First-principles data

NaScS$_{2}$ (space group R3m, no. 160) | PET-MAD-S 1.6 (machine-learned potential) | VRH shear modulus G 29.99 GPa | aggregate Young's modulus Y (VRH) 75.68 GPa | elastic stiffness constant C$_{11}$ 117.5 GPa | elastic stiffness constant C$_{12}$ 30.10 GPa | elastic stiffness constant C$_{13}$ 20.73 GPa | elastic stiffness constant C$_{33}$ 100.5 GPa
ZrAl$_{3}$ (space group R-3m, no. 166) | MS-B86bl | calculated energy gap 0.0 eV; vs measured: ZrAl3 (tetragonal, I4/mmm): band gap = 0 eV (a metal, no gap)